DFT results

Calculations on hexagonal VNbCSn (P-6m2) with DFT-HSE06 (remark: doubtful: it includes the strain energy of another functional's geometry) yield a ΔE_f of -0.47 eV per atom.

Calculations on orthorhombic Sc3InBi2O4 (Amm2) with DFT-PBEsol yield a bulk modulus K of 70 GPa.

With DFT-HSE06, we obtain for a neutral Te-on-Sc antisite (site 2 of 2) in Sc3Te4 (Cmmm) (28-atom cell, Sc-rich) (remark: doubtful: it includes the strain energy of another functional's geometry) an E_f of 5.40 eV.

With DFT-HSE06, we obtain for orthorhombic BaIrP (Cmce) (remark: doubtful: it includes the strain energy of another functional's geometry) a ΔE_f of -1.09 eV per atom.

With HSE06+D3, we obtain for an atomically thin sheet of rhombohedral SrI2 (R-3m) (3L) a cleavage energy of 0.11 J/m².

With DFT-PBEsol, we obtain for cubic TiMnRuSn(110) (F-43m) (8.7 Å thin film) an electronic density of states near the Fermi level (within about 0.2 eV) of 0.602 states/eV per atom, an electron spin polarization in an energy window around E_F of -42.47 % and a largest local magnetic moment (spin contribution) of 3.358 μ_B.

With HSE06+D3(BJ), we obtain for phosphorus at the sulfur position (site 1 of 2) in trigonal ordered Hf0.75Zr0.25S0.5Se1.5 (P3m1) (on 1 of 8 sublattice sites) (remark: doubtful) a calculated maximum gap around the Fermi energy of 0.847 eV.

With DFT-PBEsol, we obtain for a slab cut parallel to the (11-20) plane of W2Al (roughly 13 Å in thickness, a {110} face of the cubic parent, outermost aluminum substituted with copper) a calculated band gap of 0.00 eV.